Computed values

crystal  symmetry  case  expt.  method  remark  result
USeTe  Pnma  (110) surface, 3.7 Å film  -  PBEsol+SOC  -  ionization potential 4.68 eV
TaW3N4  P-6m2  -  -  DFT-HSE06  -  density of states within about 0.2 eV of the Fermi level 0.371 states/eV per atom
enargite-type copper selenophosphate  -  Sn_P defect, site fraction 1/4  -  DFT (LDA)  -  calculated gap between filled and empty levels 0.000 eV
HfZrNbS6  -  neutral Nb-on-Zr antisite in a sheet, 36-atom cell  -  DFT-r2SCAN  -  work function 5.63 eV
ZrTa₅Ru₆(001) slab  P2/m  6.8 Å thick layer  -  HISS  doubtful: it includes the strain energy of another functional's geometry  surface energy 2.56 J/m²
MnGaSi  I4/mmm  -  -  DFT-r2SCAN  -  energy of formation -0.12 eV per atom
V2CS2  R-3m  Bi substituting for S, 1 in 14  -  r2SCAN+rVV10  -  substitution energy 1.14 eV
AuAg₈In₃  P3m1  In_Ag⁰ defect (site 3 of 8), 48-atom supercell, elemental reference states  -  DFT-PBEsol  -  defect formation energy -0.41 eV
Li₂CdGeS₄(010) slab  Pmn2₁  13.6 Å thick layer  bulk Li2CdGeS4 (Pmn21): band gap = 3.1 eV  DFT-r2SCAN  -  calculated smallest direct gap 2.969 eV
Y2ZnGa3  P3m1  (11-20) surface, 6.5 Å film  -  DFT-r2SCAN  -  surface energy 1.30 J/m²
ZrPd₂In  P4/mmm  -  -  DFT-r2SCAN  -  lattice constant a 3.411 Å; lattice constant c 6.342 Å; density 9.428 g/cm³; mean distance to the nearest neighbour 2.855 Å; shortest distance between two atoms 2.823 Å
Y₂CuTe  Cmcm  -  -  PET-OMat-S (machine-learned potential)  -  bulk modulus 62 GPa
ordered Ta₀.₈₁₂₅Nb₀.₁₈₇₅  Amm2  v_Nb⁰ defect (next to 2 Nb and 6 Ta), 32-atom supercell, Ta-rich conditions  -  SevenNet-0 (machine-learned potential)  -  defect formation energy 2.68 eV
CaSnO3  -  (110) film, about 12 Å thick (on the ordered crystal's own axes), with Pb for the outermost Ca  -  DFT-PBEsol  -  electron affinity 3.87 eV
FePt₄Ni₃  I4/mmm  -  -  DFT-PBEsol  -  elastic constant C13 195.4 GPa; elastic constant C33 323.8 GPa; elastic constant C44 135.4 GPa; largest spin moment on one atom 3.109 μB; Poisson's ratio (Hill average) 0.309; longitudinal speed of sound in a polycrystal 4.940 km/s
MgPbSnS₃  P3m1  Pb_Sn⁰ defect, 24-atom supercell, elemental reference states  -  DFT-PBEsol  -  defect formation energy -0.20 eV